{"formula": "LaN₃O₆", "sg": "R3m", "case": "-2.4% biaxial strain in the (0001) plane", "xc": "PBEsol", "remark": "doubtful", "hole effective mass m_h* harmonically averaged over directions [m_e]": 2.378}
{"formula": "Al2SbAs", "sg": "Pmn21", "xc": "PBE+D3(BJ)", "hole effective mass m_h* harmonically averaged over directions [m_e]": 0.338}